| Compound | Symmetry | Case | Theory | Remark | Result |
|---|---|---|---|---|---|
| Sn2GePb5 | Pm | +4.5% biaxial strain in the (001) plane | PET-OMat-S (machine-learned potential) | - | volume per atom 41.5 Å^3/atom |
| HfAgIn | P63/mmc, #194 | - | PBEsol | without LO-TO splitting | top zone-centre optical mode 188 cm-1 |
| CdZn2S3 | P3m1 | +0.8% biaxial strain in the (11-20) plane | Stillinger-Weber (force field) | - | energy relative to the unstrained structure 1.174 meV/atom; mean in-plane stress σ∥ (positive = tensile) 1.072 GPa |
| Zr3Au2Cd | P4/mmm, #123 | - | PBEsol | - | ρ × λ parallel to the c axis 13.45 10⁻¹⁶ Ω m² |
| ScIn2GaN4 | C2/m, #12 | biaxially strained by -1.5% in the (010) plane | r2SCAN+D3(BJ) | - | ⟨ε∞⟩ 8.446; directionally averaged long-wavelength refractive index 2.906 |
| ordered BeSe0.75S0.25 | Amm2, #38 | - | r2SCAN+D3(BJ) | - | lowest zone-centre optic mode frequency (negative when imaginary) 42.12 cm-1; ⟨ε∞⟩ 5.238; directionally averaged long-wavelength refractive index 2.289 |
| RhGaS | Pmn21, #31 | - | r2SCAN | without LO-TO splitting | top zone-centre optical mode 399 cm-1 |
| KTlI2 | R3m | +3% uniaxial strain along [11-20] | WC | - | calculated band gap 2.78 eV |
| KGaSe2 | C2/c, #15 | - | r2SCAN | - | minimum first-shell coordination distance d_min of K 3.328 Å; d_max from K to its first coordination shell 3.521 Å |
| Cu2GaAlS2Se2 | C2 | - | PBEsol | - | lowest zone-centre optic mode frequency (negative when imaginary) 64.50 cm-1 |
| Li2InGaS4 | I-4, #82 | - | DD-r2SCANH | - | calculated band gap 4.46 eV |
| CaBi2ZrO6 | R3, #146 | under 6 GPa pressure | r2SCAN | - | volume change -6.503 % |
| Li2TeIBr5 | Cm, #8 | +2% [100] uniaxial strain | optB88-vdW | - | lowest zone-centre optic mode frequency (negative when imaginary) 56.78 cm-1 |
| ZrPd2Ga | P63/mmc | - | PBEsol | - | bulk modulus B 165 GPa |
| Pt3SSe2Te3 | P3m1, #156 | +3% [1-100] uniaxial strain | LDA | doubtful | near-Fermi-level density of states (DOS, window half-width ≈ 0.2 eV) 0.351 states/eV per atom |
| CuHg2GaSe2S2 | P1, #1 | - | r2SCAN+rVV10+SOC | - | excess enthalpy over a mechanical mixture of I-4 CuHg2GaSe4 and I-4 CuHg2GaS4 2.129 meV/atom |